Computed values

gaseous TeHPh, name: hydrido(phenyl)tellurium by binary-encounter-Bethe (BEB) theory on Hartree-Fock orbitals with an ωB97M-V threshold (remark: this method missed its lab check) → peak total electron-impact ionization cross section 18.0 Å²
bare amorphous Al2O3, surface O atom (bonded to 2 Al, and to W of the adsorbate; 0.1 Å above the adsorbate-free surface's top heavy atom) beside reacted WF6 (split into F5W (on Al and O) and F (on Al)), coverage 0.90 per nm² by r2SCAN ΔSCF on r2SCAN+rVV10 geometries (remark: its lab check passed, but had no case like this; one small patch, and a learned potential made the glass; other products may be lower) → core-level O 1s binding energy (from the vacuum level of the adsorbate-free surface, calibrated to one measured line) 537.65 eV, core-level O 1s binding-energy shift (relative to the substrate's own line) 0.78 eV, initial-state part of the O 1s shift (relative to the substrate's own line) 0.97 eV, final-state (screening) part of the O 1s shift (relative to the substrate's own line) -0.19 eV
reaction of SiHF₂-SiH₃ (a silicon cluster model) with H₃O⁺ in water that hydrolyzes the Si–Si bond, 3 additional explicit water molecules, 1 M etchant, direct pathway without an adduct, not the lowest path found by DLPNO-CCSD(T)/CBS//B3LYP-D4 plus ωB97M-V/SMD solvation (remark: this method missed its lab check; probably too high, as the hydronium must stay beside the bond) → Gibbs energy barrier at 25 °C (largest rise from the reactants or any minimum reached first) 167.7 kJ/mol
α-germanium, defect pair of Sn at a substitutional site and C at a substitutional site, ground-state structure at each charge state q by DD-r2SCAN → relaxation volume (charge 0) -16.1 Å³, slope of the formation energy with tensile biaxial strain in the (001) plane (charge 0) 97 meV/%, slope of the formation energy with tensile strain under uniaxial stress along [110] (charge 0, minimum over orientations) 43 meV/%, slope of the formation energy with tensile strain under uniaxial stress along [110] (charge 0, maximum over orientations) 52 meV/%
non-crystalline In–Ga–Zn oxide with [In]:[Ga]:[Zn] = 1:4:1, 48 Ga atoms, quenched structure 7, no defects by HSE06 on r2SCAN geometries (remark: such values missed their lab check; a learned potential made the glass) → mean size of the quadrupole coupling C_Q of ⁷¹Ga (over all) 18.0 MHz, mean size of the quadrupole coupling C_Q of ⁷¹Ga (over the 27 bonded to 4 O) 18.9 MHz, mean size of the quadrupole coupling C_Q of ⁷¹Ga (over the 18 bonded to 5 O) 17.3 MHz, mean size of the quadrupole coupling C_Q of ⁷¹Ga (over the 3 bonded to 6 O) 13.5 MHz
ordered AlSb₀.₅As₀.₅ (P4̄m2), B in an interstitial position, ordered alloy, elemental reference states for all atomic chemical potentials by r2SCAN+rVV10 with HSE06 band edges (remark: a lower state may be missing; not checked against measurements) → formation energy with Fermi level in mid gap 3.49 eV, most stable charge with Fermi level in mid gap 0.00 e
Si(001)-2×1 surface without adsorbates, band of the antisymmetric Si-H stretch of SiH2 bonded to Cl and Ge (one mode per cell) at the reacting site after the step SiH3Cl(g) → SiH2Cl* + H* (at neighbouring atoms of two dimers in one row (bare Si and bare Ge)), lateral cell size 2.4 nm² by rev-vdW-DF2 (remark: the product may have lower forms) → mean length of the stretching bonds 1.494 Å
the reaction CH3CH2OH* → CH3CH2O* + H* on Ru(0001) precovered with 2.9 PF3 per nm², 1.02 nm² cell by harmonic transition-state theory on rev-vdW-DF2 (remark: this method missed its lab check on clean surfaces' barriers; any barrier to entering the layer is left out) → log10 of the reaction probability per collision from the gas (300 °C, if the layer doesn't block it) -0.6